We ran HSE on Nb6Cr [C2/m] (remark: without LO-TO splitting) and found that its top optical phonon is 257 cm⁻¹.

We ran vdW-DF-cx on AlZr2Au3 [P4/mmm] (remark: without LO-TO splitting) and found that its top optical phonon is 244 cm⁻¹.